First-principles data

1. amorphous oxide with a metal composition of In:Ga:Zn = 1:2:1, O atom (bonded to 1 In and 2 Ga at 1.84 to 2.26 Å), quenched structure 5, no defects: r2SCAN (remark: such values missed their lab check; a learned potential made the glass) electric quadrupole coupling constant C_Q of the O-17 nucleus 6.03 MHz, EFG asymmetry parameter η 0.72
2. reaction Ir(C2H4)2(Cp)* → Ir(cyclo[CCHCHCHCH])(C2H4)2* + H* on Ir(111) precovered with 5.0 O per nm², surface cell area 1.61 nm²: harmonic transition-state theory on optB88-vdW//rev-vdW-DF2 (remark: the same calculation in rev-vdW-DF2 missed its lab check on clean surfaces' barriers; the barrier may be too low, as DFT didn't follow the whole path; no saddle, as the path falls straight to the products; may be too fast, as any rise to the separated fragments isn't counted) log10 of the forward rate constant in s⁻¹ at 200 °C 11.2, log10 of the forward rate constant in s⁻¹ at 300 °C 11.4, log10 of the forward rate constant in s⁻¹ at 400 °C 11.5
3. amorphous ZrO2 on amorphous Al2O3, O atom (bonded to 3 Zr at 2.02 to 2.21 Å; 2.3 Å from the defect's centre; 0.7 Å into the amorphous ZrO2 from the interface) at an O vacancy (charge 0; 1.8 Å into the amorphous ZrO2 from the interface) in a stack: HSE06 (remark: one small model of the interface) IAO-derived net atomic charge q(O) in the ground state -0.76 e
4. the reaction Si3H8* → SiH3SiH2* + SiH3* on Ni/Si-terminated NiSi(111) precovered with 2.6 PF3 per nm², 1.16 nm² cell: r²SCAN+rVV10//rev-vdW-DF2 (remark: the same calculation in rev-vdW-DF2 missed its lab check on clean surfaces' barriers; an adsorbed state may be short-lived; the layer rearranges into a higher form than its reference, and a lower one may exist; a lower path, on which other bonds change too, may exist) intrinsic activation energy of the surface step, from the adsorbed reactant 0.97 eV
5. In-Ga-O in the amorphous phase (In:Ga at. ratio 2:1), O atom (bonded to 2 In and 1 Ga; to 3 In and 1 Ga without the defect; 2.95 Å from the defect) at an O vacancy (charge +2; the missing O was bonded to 1 In and 2 Ga; nearest metals Ga at 2.6 Å, In at 2.7 Å, In at 2.9 Å, Ga at 2.9 Å and Ga at 3.5 Å): r2SCAN (remark: not checked against measurements; a learned potential made the glass; includes a lasting rearrangement of the glass; without the cell's charged background, about 0.2 eV higher per unit of positive charge; with the core hole its sign may differ) O 1s binding energy shift without final-state effects, relative to the O average in the defect-free film 0.04 eV, O 1s binding energy shift in the initial-state approximation, relative to the same atom without the defect 0.09 eV
6. clean MgO(100) surface, one impact of a neutral 5 eV H atom, incident along the normal, on a line that passes 1.09 Å from O at the top and 1.11 Å from Mg at the top, slab at 0 K: RPBE on r²SCAN geometries (remark: not checked against measurements; one trajectory, not a mean) residual energy change of the relaxed slab with the H and everything it emitted, at rest, versus the pristine slab and the isolated projectile -0.52 eV
7. N_O point defect close to the interface of amorphous Al$_2$O$_3$ on amorphous InGaZnO$_4$, z = 0.6 Å into a-InGaZnO$_4$ (z = 0 at interface 2), bonding neighbors: 1 Al, 1 Ga, 1 In: HSE06 (remark: one site in one model; a metastable level; the glass itself may hold the carrier; includes a wider rearrangement of the stack; not converged with the cell's size; an unsure charge correction; its depth differs with its charge; this method missed its lab check) defect level (+4/+3) above E$_V$ of a-Al$_2$O$_3$ 2.43 eV, separation between the amorphous Al$_2$O$_3$ conduction-band edge and the +4/+3 trap level, E$_C$ − E$_t$ 3.01 eV
8. HfO2 (Pca21), Si on Hf's site next to interstitial O, charge -2, at a 3-fold site of O, C1 symmetry, local vibrational mode: the 3rd highest of 3 found about its light atoms: r2SCAN (remark: its lab check passed, but had no case like this; may lie within the host's longitudinal optical band) harmonic wavenumber 824 cm^-1, harmonic frequency with the defect's ²⁸Si replaced by ³⁰Si 818 cm^-1, harmonic vibrational frequency with ¹⁸O substituted for ¹⁶O at the defect O atom 820 cm^-1
9. ordered inverse spinel SnZn$_2$O$_4$ (No. 91), Sc$_{Sn}$, each chemical potential set to the energy per atom of the pure element: rev-vdW-DF2 with HSE06 band edges (remark: not checked against measurements) formation energy for E$_F$ in the middle of the band gap -3.23 eV, most stable charge state with the Fermi level at midgap -1 e
10. Al$_2$MgO$_4$ spinel, W$_{Al}$, growth conditions chosen to minimise the dopant's formation energy, chemical potentials of 0 eV (W) and -3.42 eV (Al) referenced to the elements: r²SCAN with HSE06 band edges (remark: not checked against measurements) E$_f$(q = +2, E$_F$ = E$_{VBM}$) -4.44 eV, E$_f$(q = +1, E$_F$ = E$_{VBM}$) -1.49 eV, E$_f$(q = 0, E$_F$ = E$_{VBM}$) 2.56 eV, E$_f$(q = -1, E$_F$ = E$_{VBM}$) 9.25 eV, E$_f$(q = -2, E$_F$ = E$_{VBM}$) 16.59 eV, formation energy for E$_F$ in the middle of the band gap 2.10 eV
11. Al (Fm-3m), randomly placed Sn atoms on Al sites, 12.0 per 100 lattice sites: r²SCAN on PBEsol geometries density of states at the Fermi level 0.40 states/(eV atom)
12. wurtzite ZnO with 16.7% Mn on the cation sublattice, relaxed lattice parameters and positions (zero stress), one Zn$_{40}$Mn$_8$O$_{48}$ SQS, no configurational averaging: HSE06 (remark: the same calculation in r2SCAN+rVV10 missed its lab check) in-plane optical dielectric constant (perpendicular to c) 3.78, ε$_∞$ parallel to c 3.84